{"formula": "zircon-type HfSiO4", "case": "nearest-neighbor B(Si)–P(Si) pair, charge +1, spin 1/2, about Cs symmetry, nucleus: Hf with 8 O at 2.09 to 2.36 Å, 2.36 Å from the atom with the most spin", "xc": "HSE06 hybrid DFT", "remark": "the isotropic part lacks core polarization", "¹⁷⁷Hf isotropic hyperfine parameter a_iso [MHz]": -10.6, "¹⁷⁷Hf dipolar HFC A_dip (A∥ = A_iso + 2A_dip) [MHz]": -0.51}
{"formula": "ordered Hf0.5Zr0.5O2", "sg": "Pc", "case": "nearest-neighbor Mg(Hf)–W(Hf) pair, polar orthorhombic phase, Hf and Zr in alternate (001) planes, charge -1, spin 1/2, about C1 symmetry, nucleus: Hf with 7 O at 2.03 to 2.26 Å, 3.81 Å from the atom with the most spin", "xc": "r²SCAN on HSE06 geometries", "remark": "hardly checked against measurements for such a metal; the isotropic part lacks core polarization", "¹⁷⁷Hf isotropic hyperfine parameter a_iso [MHz]": 3.44, "¹⁷⁷Hf dipolar HFC A_dip (A∥ = A_iso + 2A_dip) [MHz]": 0.35}
{"formula": "ferroelectric orthorhombic HfO2", "case": "nearest-neighbor O(i)–O(i) pair, charge -1, spin 1/2, about C1 symmetry, nucleus: Hf with 7 O at 2.05 to 2.24 Å, 2.05 Å from the atom with the most spin", "xc": "r²SCAN on HSE06 geometries", "remark": "this charge is never the stable one; the electron may be partly the host's own; the isotropic part lacks core polarization", "¹⁷⁷Hf isotropic hyperfine parameter a_iso [MHz]": -12.1, "¹⁷⁷Hf dipolar HFC A_dip (A∥ = A_iso + 2A_dip) [MHz]": -0.42}
{"formula": "AlN", "case": "nearest-neighbor Hf(Al)–Si(Al) pair, charge +1, spin 1/2, about C1 symmetry, nucleus: Hf with 5 N at 2.02 to 2.76 Å, part of the defect and with the most spin", "xc": "HSE06 hybrid DFT", "remark": "hardly checked against measurements for such a metal; sensitive to the k-mesh; rough, as it's sensitive to the k-mesh; the orbital term is left out, and may be large; the isotropic part lacks core polarization", "¹⁷⁷Hf isotropic hyperfine parameter a_iso [MHz]": 4.81, "¹⁷⁷Hf dipolar HFC A_dip (A∥ = A_iso + 2A_dip) [MHz]": -7.68}